Simulation summary

compound, case, functional, remark, result
gaseous BI2, name: boron diiodide, CCSD(T)//ωB97X-D3(BJ), not checked against measurements; spin-contaminated, E(neutral) − E(anion) with both at the neutral equilibrium geometry 1.01 eV
gaseous CFBr, name: bromofluoromethylene, r2SCAN-D4//ωB97X-D3(BJ), not checked against measurements, E(neutral) − E(anion) with both at the neutral equilibrium geometry 0.95 eV; EA_ad 1.49 eV; anion vertical electron detachment energy (VEDE) 1.96 eV
gaseous SiClBr, name: bromochlorosilylene, r2SCAN-D4//ωB97X-D3(BJ), not checked against measurements, E(neutral) − E(anion) with both at the neutral equilibrium geometry 1.19 eV; EA_ad 1.47 eV; anion vertical electron detachment energy (VEDE) 1.65 eV
gaseous IrO2I2, name: diiododioxoiridium, CCSD(T)//ωB97X-D3(BJ), "not checked against measurements; probably a little low, as the bonds to iodine come out too short", E(neutral) − E(anion) with both at the neutral equilibrium geometry 2.82 eV